First-principles data

r2SCAN molecular dynamics predicts that the recoil ejection of H from the surface of silicon (110) terminated by hydrogen on each top silicon atom, then given 9.6 more hydrogen atoms per nm² (outermost H atom with 1 H-Si bond to the surface, recoil along the outward surface normal, 1.25 nm² cell, 0 K) (remark: not checked against measurements) has an outward kinetic energy left to the H once it has escaped (estimated after a recoil of 3.933 eV) of 0.08 eV and an outward kinetic energy left to the H once it has escaped (estimated after a recoil of 5.514 eV) of 1.73 eV.